## baddeleyite-type hafnium(IV) oxide, Mn dopant on a Hf site (Mn_Hf), spin state with total moment 4 μB for defect charge -1 and 5 μB for defect charge -2
r2SCAN results
remark: from an extrapolated curve; such barriers missed their lab check, and real ones can be far lower
classical barrier to electron trapping by the defect in charge state -1, from configuration-coordinate curves: 0.11 eV